According to r2SCAN+U, Ba3Fe2O6 (R-3) has a formation enthalpy of -2.42 eV/atom.
At the r2SCAN+rVV10 level, Ga2AlAsTe3 (Cm) shows a volume of 28.4 Å3/atom.
According to DFT (PBEsol), the (210) surface of CeMgSn (Pnma) has a surface formation energy of 0.90 J/m².
According to DFT (r2SCAN), HfBeB (P63/mmc) has a formation enthalpy of -0.65 eV/atom.